formula & space group & functional & remark & result & measured \\
\hline
Ag(111) on Bi2O3(−101) (bismite structure) & - & r2SCAN+rVV10 with HSE06 band edges & - & n-type Schottky barrier height 1.55 eV & - \\
ZnSe(100)/LaCuO2(01-12) junction & - & r2SCAN+rVV10 with HSE06 band edges & - & valence band offset ΔE_v (positive if lower in the substrate) 1.02 eV; conduction band offset ΔE_c (positive if lower in the substrate) -0.460 eV & - \\
Sb(0001)/Mg2SiO4(100) stack & - & r2SCAN+rVV10 with HSE06 band edges & - & n-type Schottky barrier height 4.23 eV & - \\
InGaSb2(100) [zincblende (110)]/BaAl2O4(0001) junction & - & r2SCAN+rVV10 with HSE06 band edges & - & valence band offset ΔE_v (positive if lower in the substrate) 3.41 eV; conduction band offset ΔE_c (positive if lower in the substrate) -2.11 eV & - \\
Ag(111) on top of CdP2(110) & - & r2SCAN+rVV10 & this method failed a lab check: work of separation & ideal work of separation 1.13 J m-2 & - \\
Mo(110)/CdTe(110) & - & r2SCAN+rVV10 with HSE06 band edges & this method failed a lab check: a barrier's change between two metals on one substrate & n-type Schottky barrier height -0.0771 eV; p-type Schottky barrier height 1.37 eV & Mo on CdTe: Schottky barrier for holes = 0.51 eV (film, back contact of CdTe solar cell, highest value found, J-V-T) \\
Pnma YScO3(100) on F-43m ZnS(110) & - & r2SCAN+rVV10 & - & ideal work of separation 1.22 J m-2; minimum atom–atom distance between film and substrate 1.99 Å; interface dipole Δ -1.16 eV & - \\
HoHg(110) on top of NbSe3(10-1) & - & r2SCAN+rVV10 & - & ideal work of separation 1.61 J m-2; minimum atom–atom distance between film and substrate 2.64 Å; interfacial contact potential -0.937 eV & - \\
ScPtSb(100) on top of AgInO2(01-12) & - & r2SCAN+rVV10 & - & ideal work of separation 1.65 J m-2; minimum atom–atom distance between film and substrate 1.97 Å; interface dipole Δ -0.366 eV & - \\
CoZr on amorphous ZrO2 & - & r2SCAN with HSE06 band edges & a learned potential made the glass; doubtful & p-type Schottky barrier height 4.22 eV & - \\
interface of ZnTe with MgS0.125Se0.4375Te0.4375 (substrate: ZnTe(001)) & - & HSE06 + spin-orbit coupling & - & conduction band offset ΔE_c (positive if lower in the first layer) -0.137 eV; valence band offset ΔE_v (positive if lower in the second layer) 1.01 eV; calculated energy gap of the first layer 1.99 eV; calculated energy gap of the second layer 2.86 eV & - \\
PtS2 on MoSSe & - & HSE06 with r2SCAN's spin-orbit shift & - & calculated energy gap of the bottom layer 1.94 eV; calculated energy gap of the top layer 2.62 eV & - \\
KNiF3(110)/SnO2(100) junction & - & r2SCAN+rVV10 with HSE06 band edges & - & valence band offset ΔE_v (positive if lower in the substrate) -0.437 eV; conduction band offset ΔE_c (positive if lower in the substrate) 2.95 eV & - \\
CuGa3P2Se2 & P-4m2 & r²SCAN & - & misfit strain for the best symmetry-preserving match to InP(001) 7.5 %; area of the smallest interface cell matching the InP(001) substrate to within 2% 140 Å²; misfit strain for the best simple symmetry-preserving match to InP(001) 7.5 %; misfit strain for the best simple lattice match to InP(001) 7.5 % & - \\
BaH2(100)/KCl(100) junction, lattice match 2 & - & r2SCAN+rVV10 with HSE06 band edges & - & valence band offset ΔE_v (positive if lower in the substrate) 2.82 eV; conduction band offset ΔE_c (positive if lower in the substrate) 0.111 eV & - \\
W(110)/NbN(001) stack & - & r2SCAN+rVV10 & - & ideal work of separation 3.48 J m-2; work of adhesion (lesser of the work of separation and twice the metal surface energy) 3.48 J m-2; θ_c 96.4 deg; metal–substrate distance 2.13 Å & - \\
SrCO3(001)/AgInTe2(110) junction & - & r2SCAN+rVV10 with HSE06 band edges & - & valence band offset ΔE_v (positive if lower in the substrate) -1.56 eV; conduction band offset ΔE_c (positive if lower in the substrate) 4.04 eV & - \\
CoSn(10-10) on top of Ba3V2O8(0001), lattice match 2 & - & r2SCAN+rVV10 & this method failed a lab check: work of separation & ideal work of separation 0.644 J m-2 & - \\
Sr2Nb2O7 & Fd-3m & HSE06 with spin-orbit coupling & - & difference between the direct and fundamental band gaps (HSE06+SOC) 0.00 eV; SOC-induced band gap narrowing (HSE06) 0.01 eV & - \\
bilayer with HfS2 on top of SnSe2 & - & HSE06 with r2SCAN's spin-orbit shift & - & calculated energy gap of the bottom layer 1.45 eV; calculated energy gap of the top layer 2.01 eV & - \\
Mo(110) on top of YCuO2(10-10) & - & r2SCAN+rVV10 & this method failed a lab check: work of separation & ideal work of separation 1.68 J m-2 & - \\
WSi2 on GaSb(001) & - & r²SCAN & - & interfacial energy 2.14 J m-2 & - \\
P-3m1 CaCd2P2(0001) on F-43m CdS(111)A & - & r2SCAN+rVV10 with HSE06 band edges & - & valence band offset ΔE_v (positive if lower in the substrate) 1.50 eV; conduction band offset ΔE_c (positive if lower in the substrate) 1.01 eV & - \\
RbTmO2(0001) on top of CuInSe2(101) & - & r2SCAN+rVV10 & - & ideal work of separation 0.364 J m-2; minimum atom–atom distance between film and substrate 3.51 Å; interface dipole Δ -3.63 eV & - \\
interface of GaAsSb (Sb fraction 0.875) with Al0.25Ga0.75As0.5Sb0.5 (substrate: InP(001)) & - & HSE06 + spin-orbit coupling & - & conduction band offset ΔE_c (positive if lower in the first layer) -0.0939 eV; valence band offset ΔE_v (positive if lower in the second layer) 0.495 eV; calculated energy gap of the first layer 0.659 eV; calculated energy gap of the second layer 1.06 eV & - \\
Nd(0001) on top of TiSi(001) & - & r2SCAN+rVV10 & - & ideal work of separation 2.91 J m-2; minimum atom–atom distance between film and substrate 2.94 Å; interfacial contact potential -0.618 eV & - \\
Cmcm NiB(111) on Pmc21 AlGaN2(010) [wurtzite (10-10)] & - & r2SCAN+rVV10 with HSE06 band edges & this method failed a lab check: a barrier's change between two metals on one substrate & n-type Schottky barrier height 2.17 eV; p-type Schottky barrier height 2.22 eV & - \\
Fm-3m Co2FeGa(100) on P4/mmm TiAl(110) & - & r2SCAN+rVV10 & - & ideal work of separation 5.84 J m-2; minimum atom–atom distance between film and substrate 2.45 Å; interfacial contact potential 0.0681 eV & - \\
Ti2AlN & P63/mmc & r²SCAN & - & shear modulus μ 130 GPa; elastic modulus (E) 311 GPa & shear modulus = 120 GPa (211 MAX phase), Young's modulus = 277 GPa (211 MAX phase) \\
TaC(100) on top of MgSiAs2(110) & - & r2SCAN+rVV10 & this method failed a lab check: work of separation & ideal work of separation 1.01 J m-2 & - \\
Pt(111) on SnO2(100) (rutile structure) & - & r2SCAN+rVV10 & this method failed a lab check: a work of adhesion's change between two substrates & ideal work of separation 1.39 J m-2; work of adhesion (lesser of the work of separation and twice the metal surface energy) 1.39 J m-2; θ_c 110 deg & - \\
ilmenite-type CaSnO3(0001) on top of hexagonal MoTe2(0001) & - & r2SCAN+rVV10 & - & ideal work of separation 0.341 J m-2; minimum atom–atom distance between film and substrate 3.21 Å; interface dipole Δ -0.578 eV & - \\